Within harmonic transition-state theory on rev-vdW-DF2, the elementary step CH₃CH₂CH₂* → CH₃CH₂CH* + H* at the Ni/Si-terminated (111) surface of NiSi (remark: this method missed its lab check on barriers; the barrier may be too low, as DFT didn't follow the whole path) is found to have a log10 of the forward rate constant in s⁻¹ at 200 °C of -0.2, a log10 of the forward rate constant in s⁻¹ at 300 °C of 2.1, a log10 of the forward rate constant in s⁻¹ at 400 °C of 3.7 and a log10 of the backward rate constant in site⁻¹ s⁻¹ at 300 °C and unit coverages of 2.7.
An O atom (bonded to 1 In and 2 Zn; 3.99 Å from the defect) at interstitial H (charge +1; as a hydroxyl; nearest metals Ga at 2.4 Å, Zn at 2.7 Å, Zn at 2.9 Å, Zn at 2.9 Å and Ga at 3.1 Å) in amorphous InGaZnO4 of low density (5.24 g/cm³) was studied in HSE06 on r2SCAN geometries (remark: such values missed their lab check; a learned potential made the glass; the sign means little, as η is near 1), where its ¹⁷O C_Q equals 5.26 MHz.
Within DD-PBE0 on HSE06 geometries, a Cu atom occupying a Hf lattice site in ordered Hf₀.₅Zr₀.₅O₂ (Pc, monoclinic) (polar orthorhombic phase, Hf and Zr in alternate (001) planes, charge 0, spin 3/2, about C1 symmetry, nucleus: Zr with 7 O at 2.03 to 2.29 Å, 3.62 Å from the atom with the most spin) (remark: not checked against measurements; a lower, rearranged state exists; the sign means little, as η is near 1) is found to have a quadrupole interaction constant eQV_zz/h for zirconium-91 of -20.5 MHz.
Within r2SCAN+rVV10, 5-atom Pt nucleus on a Ta(110) substrate (lowest-energy structure found, unreacted with the surface) (remark: this method missed its lab check) is found to have a binding energy per atom relative to isolated adatoms (positive = bound) of -0.02 eV, an energy required to detach a single atom from the cluster onto the bare surface as an isolated adatom of 0.02 eV, a per-atom energy with the bulk metal as zero of -1.44 eV, a per-atom atomization energy of the supported cluster, to free atoms and the bare surface of 7.55 eV and a fragmentation energy into adsorbed clusters of 3 and 2 atoms of 0.18 eV.